Calculated properties

monoclinic ordered TaBr2.5Cl1.5 (Cm), neutral Li_i, relative to the pure elements, supercell of 30 atoms by MACE-MPA-0+D3(BJ) (machine-learned potential) => formation energy E_f -2.04 eV